1. Pb$_5$S$_3$Se$_2$ (R$\bar{3}$m): DFT-HSE06 theoretical band gap 0.80 eV
2. Zn$_2$SnTe$_4$ (P$\bar{4}$2m): AM05 theoretical band gap 0.00 eV